Cs$_{2}$Cd$_{7}$SnSe$_{10}$ in C2/c
functional: r2SCAN+rVV10
density: 5.20 g/cm³
energy above competing phases: 1 meV/atom
cohesive energy: 2.91 eV/atom

Zr$_{5}$Al$_{3}$ in I4/mcm
functional: r2SCAN
shear modulus: 58 GPa
Young's modulus: 147 GPa

Cu$_{6}$Mn$_{13}$Al$_{5}$Te$_{24}$ in C222
functional: r2SCAN+rVV10
density: 5.14 g/cm³
energy above competing phases: 28 meV/atom
cohesive energy: 3.55 eV/atom
states at Fermi level: 0.12 per eV per atom

BaAgHSe in P4/nmm
functional: r2SCAN
net magnetic moment: 0.00 μB/atom